zero-bias junction of FE Hf0.5Zr0.5O2(001) (Pca2_1) with Ti-terminated TiC(111) on both sides, 8 cation planes thick, ordered alloy, rock-salt TiC strained to fit the film, abrupt single-domain model, polarization counted from cubic fluorite, polarized from bottom to top, with one O moved from the film's outermost layer into the electrode at the bottom interface, one per 79 Å², neutral cell by r²SCAN+rVV10 (remark: not checked against measurements; an electrode reconstructed; the defect may be spread over several sites; the film became distorted at an interface) → vacancy–Zr NN distance in the optimized structure 2.03 Å, vacancy–Ti NN distance in the optimized structure 2.08 Å, vacancy–O NN distance in the optimized structure 2.73 Å, vacancy–C NN distance in the optimized structure 2.78 Å, distance of the migrated O to its nearest Ti in the relaxed structure 2.04 Å, distance of the migrated O to its nearest C in the relaxed structure 2.96 Å
shorted FeCAP made of (001)-oriented Pca21 Hf0.5Zr0.5O2 and Mo(110) electrodes, 8 cation planes thick, ordered alloy, bcc Mo strained to fit the film, abrupt single-domain model, polarization counted from cubic fluorite, polarized from bottom to top, with one O vacancy between cation planes 7 and 8 from the bottom, on a site that is threefold in the bulk, one per 79 Å², neutral cell by r²SCAN+rVV10 (remark: not checked against measurements) → vacancy–Zr NN distance in the optimized structure 2.08 Å, vacancy–O NN distance in the optimized structure 2.42 Å, vacancy–Hf NN distance in the optimized structure 2.12 Å
short-circuited Ir/o-Hf0.5Zr0.5O2/Ir heterostructure (polar Pca2_1 phase, all layers (111)-oriented), 6 cation planes thick, ordered alloy, fcc Ir strained to fit the film, abrupt single-domain model, polarization counted from cubic fluorite, polarized from bottom to top, with one O vacancy just under cation plane 6 from the bottom (by its place in the cubic fluorite), on a site that is fourfold in the bulk, one per 45 Å², neutral cell by r²SCAN+rVV10 (remark: not checked against measurements) → vacancy–Zr NN distance in the optimized structure 2.27 Å, vacancy–O NN distance in the optimized structure 1.84 Å, vacancy–Hf NN distance in the optimized structure 1.98 Å
a shorted capacitor of polar (Pca21) ZrO2 (001) between Co-ended CoSi2(001) electrodes, 8 cation planes thick, fluorite-type CoSi2 strained to fit the film, abrupt single-domain model, polarization counted from cubic fluorite, polarized from bottom to top, with one O moved from the film's outermost layer into the electrode at the top interface, one per 53 Å², neutral cell by r²SCAN+rVV10 (remark: not checked against measurements) → vacancy–Zr NN distance in the optimized structure 1.95 Å, vacancy–O NN distance in the optimized structure 2.38 Å, vacancy–Co NN distance in the optimized structure 1.66 Å, distance of the migrated O to its nearest Si in the relaxed structure 1.69 Å, distance of the migrated O to its nearest Co in the relaxed structure 1.86 Å